First-principles data

titanium ruthenium boride (Ti2Ru6B) (Fm-3m) / SevenNet-0 (machine-learned potential) / bulk modulus 237 GPa